Ni2AsSe2, sheet, two layers, parallel, Se over As; LDA; electronic density of states near the Fermi level (within about 0.2 eV): 0.551 states/eV per atom